{"formula": "the gas-phase reaction Al(Me-amd)(C2H5)2 → AlH(Me-amd)(C2H5) + C2H4", "case": "Me-amd: N,N'-dimethylacetamidinate", "xc": "transition-state theory on r2SCAN-D4//PBE0-D3(BJ) with Lindemann falloff", "remark": "the same calculation in ωB97M-V missed its lab check on main-group rates", "log10 of the rate coefficient in s⁻¹ at 300 °C with N₂ as bath gas at 100 Pa": -4.4}
{"formula": "clean Pt(111)", "case": "reaction RuCpEt(CO)2 → C9H9O2Ru* + H* (by C-H scission; RuCpEt(CO)2 = dicarbonyl(cyclopentadienyl)(ethyl)ruthenium), 10 Pa gas pressure, 1.07 nm² cell", "xc": "transition-state theory on r2SCAN+rVV10", "remark": "this method missed its lab check on sticking probabilities; assumes that the H is carried off; its electronic state is in doubt; with estimated vibrations", "log10(net TOF / s⁻¹) at 150 °C, without competing reactions": 4.2, "log10(net TOF / s⁻¹) at 250 °C, without competing reactions": 4.2, "log10(net TOF / s⁻¹) at 350 °C, without competing reactions": 4.1, "log10(net TOF / s⁻¹) at 450 °C, without competing reactions": 4.1}
{"formula": "bare Ru(0001) surface relative to amorphous HfO₂ with 6.7 OH nm⁻²", "case": "initial uptake of (cyclopentadienyl)tris(dimethylamido)hafnium after the inhibitor butylamine (100 Pa; a layer with a one-molecule gap in each cell wherever it stays), 10 Pa precursor partial pressure", "xc": "transition-state theory on rev-vdW-DF2//r2SCAN+rVV10 (no better than guessing on published processes)", "remark": "this method missed its lab check on sticking probabilities; first steps on ideal surfaces, not a film's selectivity; one patch of a glass that a learned potential made; this approach missed its lab check on selectivity; uptake on Ru(0001) may be too high", "log10(R_Ru(0001)/R_HfO₂) for uptake at 150 °C": 0.0}
{"formula": "HfO₂ (polar orthorhombic Pca2₁) doped with Sc on 6.25% of the cation sublattice and charge-balanced by vacancies on 1.56% of O sites", "case": "(001) film, biaxial strain ε = -3%, one quasi-random cation arrangement in a Hf₃₀Sc₂O₆₃ cell", "xc": "r2SCAN+rVV10", "remark": "not checked against measurements", "calculated band gap Eg (counting any defect levels) [eV]": 3.81}
{"formula": "PCl3 adsorbed on bare Si(100), with buckled dimers (p(2×2))", "case": "coverage 0.85 per nm², intact", "xc": "rev-vdW-DF2//r2SCAN+rVV10", "remark": "the same calculation in r2SCAN+rVV10 missed its lab check; at best metastable, as a reacted form is lower in r2SCAN+rVV10", "adsorption energy E_ads (negative = exothermic) [eV]": -0.92}
{"formula": "asymmetric 43.1° grain boundary (3 -15 5)/(13 -9 3) (Σ37) in fcc Ir", "xc": "RPBE", "remark": "not checked against measurements", "grain boundary energy (γgb) [J m⁻²]": 1.72}
{"formula": "bare Ru(0001)", "case": "reaction C2H5O* + H2 → EtOH + H* at a full inhibitor layer of ethanol (bound by EtOH → C2H5O* + ½ H2; 5.7 per nm²), 1.57 nm² cell, gas at 10 Pa", "xc": "transition-state theory on optB88-vdW//r2SCAN+rVV10", "remark": "r2SCAN+rVV10 missed its lab check on layers' densities and losses; a barrierless path may exist; a higher saddle may lie on the way; includes a rearrangement of the surface; the adsorbed molecule has a nearly broken bond", "kB T² d ln k/dT for the reaction from the adsorbed state at 250 °C [eV]": 0.23, "log10[k(250 °C)/s⁻¹] for the adsorbed precursor state reacting": 10.3}
{"formula": "CaPtSi", "sg": "P2₁/c", "case": "r2SCAN cell and atomic positions, with c > a > b", "xc": "HSE06 + Boltzmann transport with a constant mean free path", "remark": "the same calculation in r2SCAN missed its lab check", "nH(295 K) from the magnitude of the mean Hall coefficient [×10²² cm⁻³]": 1.43, "295 K Hall mobility per nm of MFP [cm² V⁻¹ s⁻¹]": 1.09}
{"formula": "transition state in the aqueous cleavage of the Ge-Si bond of GeH2(SiH3)-SiH3 (a cluster model of SiGe) by HF2⁻", "case": "3 further explicit waters, etchant at 1 mol/L, direct path with no adduct; at this point: Ge-F forms, Ge-Si breaks and H transfer", "xc": "B3LYP-D4/C-PCM", "Ge–Si distance to the leaving group [angstrom]": 3.249, "magnitude of the imaginary wavenumber [1/cm]": 197, "Ge···F distance for the bond being formed [angstrom]": 1.875, "angle θ between the incipient bond and the bond to the leaving group (LG) [degrees]": 169}
{"formula": "amorphous SiO₂ with 4.1 OH/nm²", "case": "MoOCl4 adsorbed on a full inhibitor layer of acetic acid (bound by AcOH + OH* → C2H3O2* + H2O; 3.4 per nm²), less one molecule per cell,, 1.45 nm² surface unit cell", "xc": "transition-state theory on rev-vdW-DF2//r2SCAN+rVV10", "remark": "not checked against measurements; one patch of a glass that a learned potential made; the slab has a lower form; with estimated vibrations", "Arrhenius E_des for intact molecular desorption at 400 °C [eV]": 0.80, "log10 k_des (k_des in s⁻¹) for desorption of the intact molecule at 250 °C": 9.7, "log10 k_des (k_des in s⁻¹) for desorption of the intact molecule at 400 °C": 11.5, "log10 k_des (k_des in s⁻¹) for desorption of the intact molecule at 550 °C": 12.5}
{"formula": "InGaZnO₄", "sg": "P2/m", "case": "Ga_{Zn}-V_{Zn} pair, Ga/Zn order: rows, defect charge: 0, electron spin S: 1/2, approx. point group: Cs", "xc": "HSE06", "remark": "this charge is never the stable one", "total spin population on the Ga atoms [electrons]": 0.00, "total spin population on the In atoms [electrons]": -0.02, "total spin population on the O atoms [electrons]": 1.02, "total spin population on the Zn atoms [electrons]": 0.00}
{"formula": "IrHF⁺ formation from gas-phase IrH₂F (e⁻ + IrH₂F → IrHF⁺ + H + 2e⁻)", "xc": "PBE0-D3(BJ)//ωB97X-D3(BJ)", "remark": "not checked against measurements", "thermochemical threshold at 0 K [eV]": 12.42}
{"formula": "Ca-doped tetragonal (P42/nmc) ZrO₂ with Ca on 6.25% of cation sites and compensating vacancies on 3.12% of O sites", "case": "Zr₃₀Ca₂O₆₂ SQS supercell, one configuration, matched to the polar phase's (001) plane at -2% biaxial strain, own lowest-energy orientation", "xc": "PBEsol", "remark": "the same calculation in r2SCAN+rVV10 missed its lab check", "mean static relative permittivity at constant strain": 38.1, "out-of-plane static permittivity at constant strain, with the four-fold axis perpendicular to the film": 23.7, "lowest principal low-frequency permittivity at constant strain, electronic plus ionic": 23.6, "intermediate principal static dielectric constant (strain-clamped)": 41.5, "largest eigenvalue of the static dielectric tensor at fixed strain": 49.1}
{"formula": "a-Si₂N₂O slab carrying 1.7 NH₂, 3.4 OH and 3.4 NH per nm² of surface", "case": "etch step (*NH)2(*O)SiF + HF(g) + NH3(g) → (*NH)(*O)SiF2 + *NH2 + NH3(g) (HF breaking the Si-N back bond, with NH3 as the proton's relay), 1.18 nm² cell, at the silicon atom that initially has bonds of 1.59 Å to fluorine, 1.64 Å to oxygen and 1.69 and 1.71 Å to nitrogen and loses the 1.71 Å bond", "xc": "transition-state theory on r2SCAN+rVV10", "remark": "this method missed its lab check on barriers; its edge-sharing tetrahedra may be unusually reactive; one patch of a glass that a learned potential made; one site of one small amorphous model; the surface is metastable, as it has a lower form", "log₁₀[k(25 °C)/s⁻¹] for reaction from the adsorbed complex": 5.5, "log₁₀[k(250 °C)/s⁻¹] for reaction from the adsorbed complex": 8.0, "log₁₀[k(600 °C)/s⁻¹] for reaction from the adsorbed complex": 9.3}
{"formula": "surface reaction CH₂CO_ads → CH₂C_ads + O_ads on single-crystal W(110)", "xc": "rev-vdW-DF2", "remark": "this method missed its lab check", "Ea from the adsorbed reactant [eV]": 0.35, "ETS − E(gas-phase reactant) [eV]": -2.64}
{"formula": "surface decomposition of SiF₂CH₃* to SiFCH₃* + F* on the Si termination of Mo₃Si(110)", "xc": "harmonic transition-state theory on r2SCAN+rVV10//rev-vdW-DF2", "remark": "the same calculation in rev-vdW-DF2 missed its lab check on barriers", "log10 of the rate constant of the forward reaction in s⁻¹ at 200 °C": 8.8, "log10 of the rate constant of the forward reaction in s⁻¹ at 300 °C": 9.5, "log10 of the rate constant of the forward reaction in s⁻¹ at 400 °C": 10.0, "log10 of the reverse rate coefficient in s⁻¹ per surface site at 300 °C, for unit coverages of the reacting species": 11.1}
{"formula": "LiRhAl₂", "sg": "Fm-3m", "xc": "r2SCAN + SOC + Boltzmann transport", "remark": "the same calculation in r2SCAN missed its lab check", "ρph(295 K) [μΩ·cm]": 8.70, "ρph(373 K) [μΩ·cm]": 11.4, "ρph(673 K) [μΩ·cm]": 21.2}
{"formula": "hydroxylated m-HfO₂(-111) slab with 2.3 singly coordinated and 2.3 bridge-bonded OH groups per nm² of surface", "case": "O atom (bonded to H and C; donating an H bond to O) of intact adsorbed acetic acid, adsorbed at a surface density of 0.76 × 10¹⁴ per cm²", "xc": "PBEsol ΔSCF on r2SCAN+rVV10 geometries", "remark": "not checked against measurements; at best metastable, as a reacted form is lower", "BE(O 1s) − BE(O 1s of O bonded to H and C in gaseous AcOH) [eV]": -1.92}
{"formula": "CN* on Cu(111)", "case": "0.9 nm² surface supercell", "xc": "rev-vdW-DF2", "mean formation energy per adsorbate at 1.1 per nm², referenced to CH₄(g), NH₃(g) and H₂(g) [eV]": 2.72, "mean formation energy per adsorbate at 4.4 per nm², referenced to CH₄(g), NH₃(g) and H₂(g) [eV]": 2.80, "mean formation energy per adsorbate at 5.5 per nm², referenced to CH₄(g), NH₃(g) and H₂(g) [eV]": 2.84, "mean formation energy per adsorbate at 8.9 per nm², referenced to CH₄(g), NH₃(g) and H₂(g) [eV]": 3.02, "mean formation energy per adsorbate at 10.0 per nm², referenced to CH₄(g), NH₃(g) and H₂(g) [eV]": 3.18}
{"formula": "antiphase boundary on (1 1 1) with displacement vector 1/2[1 -1 0] in L12 Al3Lu", "xc": "LAK + Landauer transport", "remark": "the same calculation in r2SCAN missed its lab check on pure metals' clean boundaries", "ASR (area-specific resistance) [fΩ m²]": 1.21, "⟨R⟩, average electron reflection probability [%]": 39.6, "area-normalized Landauer conductance [×10¹⁵ S/m²]": 0.3263}
{"formula": "initially unpassivated, dimerized germanium (100) in the buckled p(2×2) structure, after adsorbing 15.6 fluorine atoms per nm²", "case": "surface unit cell of 1.28 nm²", "xc": "r2SCAN+rVV10", "remark": "a rebuilt layer, which a real surface needn't reach", "mean net atomic charge (Bader) before modification, surface Ge that gains 2 added F neighbours [e]": 0.07, "mean Bader charge of surface Ge bonded to 2 added F, after modification [e]": 1.36, "mean d(Ge–Ge) of intact back bonds, pre-modification, surface Ge receiving 2 added F [angstrom]": 2.484, "mean interatomic distance along intact Ge–Ge back bonds in the modified surface, for surface Ge binding 2 added F [angstrom]": 2.419}
{"formula": "gas-phase dissociative ionization e⁻ + MoCl3(PMe3) → MoCl2(PMe3)⁺ + Cl + 2 e⁻", "xc": "r2SCAN-D4//ωB97X-D3(BJ)", "remark": "not checked against measurements; a ground state's spin is unsure", "thermochemical threshold at 0 K [eV]": 10.42}
{"formula": "surface dissociation step H₂(ad) → 2 H(ad) on molybdenum(110) with a pre-existing oxygen coverage of 8.0 atoms per nm²", "case": "1.12 nm² surface supercell", "xc": "rev-vdW-DF2", "remark": "getting through the layer probably has a higher barrier", "TS bond distance of the cleaving H–H bond [angstrom]": 1.03, "rigid-slab imaginary frequency at the first-order saddle point, given as a positive number [1/cm]": 715, "net Bader charge on the adsorbate in the activated complex [e]": -0.27, "zero-point energy correction to the forward activation energy [eV]": -0.01}
{"formula": "gaseous H2S2", "case": "name: disulfane", "xc": "PBE0-D3(BJ)//ωB97X-D3(BJ)", "remark": "this method's mean absolute error is over its lab check's limit", "adiabatic electron affinity EA_ad [eV]": 0.73}
{"formula": "gaseous AlFCl2", "xc": "ωB97M-V//r2SCAN+rVV10", "remark": "only r2SCAN+rVV10 has a lab check's verdict", "ΔE_dimerization per dimer (negative if bound) [eV]": -2.01}
{"formula": "gas-phase reaction CH3NC(CH3)NCO → CH3NC(CH3)N + CO", "xc": "a collision-limit estimate on CCSD(T)//PBE0-D3(BJ) with Lindemann falloff", "remark": "not checked against measurements; the program warned about an electronic state; a species has a lower, rearranged form; the products need a change of spin", "log10 of an upper bound on the rate constant in s⁻¹ at 300 °C, in 100 Pa of N₂": -11.2}
{"formula": "the reaction Co(cyclo[C(CHCH3)CHCHCHCH])(EtCp)* → Co(EtCp)* + cyclo[C(CHCH3)CHCHCHCH]* on Si-terminated CoSi2(111)", "xc": "r2SCAN+rVV10//rev-vdW-DF2", "remark": "the same calculation in rev-vdW-DF2 missed its lab check; the saddle is mainly another motion than the bond's breaking", "Ea from the adsorbed reactant [eV]": 1.85}
{"formula": "gas-phase dissociation RhMe(CO)2⁺ → Rh(CO)2⁺ + CH3", "xc": "ωB97M-V//ωB97X-D3(BJ)", "remark": "not checked against measurements; a ground state's spin is unsure", "D(0 K) [eV]": 2.25}
{"formula": "ligand redistribution RhCl₃(g) + BH₃(g) → RhHCl₂(g) + BH₂Cl(g)", "xc": "PW6B95-D3(BJ)//ωB97X-D3(BJ)", "remark": "not checked against measurements; a ground state's spin is unsure; part of the path wasn't followed, so the barrier may be higher", "transition-state enthalpy at 298 K (relative to the separated reactants, triplet path) [kJ/mol]": -74.5}
{"formula": "aqueous species Mn(NH₃)₂(H₂O)₄²⁺", "case": "high-spin octahedral, S = 5/2", "xc": "ωB97M-V/SMD//B3LYP-D4 with 12 explicit outer waters", "total charge on the outer waters from IAO population analysis [e]": 0.43}
{"formula": "substitutional fluorine impurity (F_O) in amorphous In-Ga-Zn-O of composition In:Ga:Zn = 10:1:1", "case": "on O site, pre-defect bond distances to Ga/In/In = 1.87/2.19/2.31 Å, EC − EF = 0, w.r.t. ½F₂ and ½O₂", "xc": "HISS", "remark": "a learned potential made the glass; not checked against measurements; one site in one model; includes a lasting rearrangement of the glass", "ΔEf (charge -1) [eV]": 1.30}
{"formula": "non-polar orthorhombic (Pbcn) HfO2 with Zr on 50% of the cation sites, with the dopants filling adjacent cation planes in turn, normal to the polar phase's b axis", "case": "fully relaxed Hf₁₆Zr₁₆O₆₄ supercell", "xc": "r2SCAN+rVV10", "ECN of Zr": 5.8, "mean Zr bond length [angstrom]": 2.098, "ECN of Hf": 5.8, "mean Hf bond length [angstrom]": 2.080, "ECN of O": 2.9, "mean O bond length [angstrom]": 2.088}